DFT results

transition-state theory on ωB97M-V//r2SCAN+rVV10 (no better than guessing on published processes) run on Si(100)-(2×1), with one OH and one H on each dimer, and every OH on the same side of the row versus methylated amorphous SiO2 (a model of SiOCH), with 2.8 Si-CH3 and 1.4 OH per nm², initial uptake of tricarbonyl(2,3-dimethylbutadiene)ruthenium with no inhibitor, precursor partial pressure 10 Pa (remark: r2SCAN+rVV10 missed its lab check on sticking probabilities; first steps on ideal surfaces, not a film's selectivity; one patch of a glass that a learned potential made; the limits are for a further step that takes 1 s or no time; the slab may have a lower form; this approach missed its lab check on selectivity; uptake on SiOCH may be too low) finished: lower limit of log10 of the uptake rate on hydroxylated Si over that on SiOCH (250 °C) = -2.9, lower limit of log10 of the uptake rate on hydroxylated Si over that on SiOCH (350 °C) = -2.2, upper limit of log10 of the uptake rate on hydroxylated Si over that on SiOCH (250 °C) = -1.3, upper limit of log10 of the uptake rate on hydroxylated Si over that on SiOCH (350 °C) = 0.6